Computed values

At the HSE06+D3 level, C$_{18}$H$_{12}$F$_4$ (P$\bar{1}$) shows a maximum distance from C to its first-shell neighbors of 1.449 angstrom. At the r2SCAN+D3(BJ) level, C12H12Cl4AuN2 (P-1, No. 2) shows a maximum distance from C to its first-shell neighbors of 1.446 angstrom. At the r2SCAN level, Sn$_4$Si$_7$C (Pm) (+2% isotropic strain within the (010) plane) shows a maximum distance from C to its first-shell neighbors of 1.942 angstrom and a strain perpendicular to the (010) plane of -1.155 %.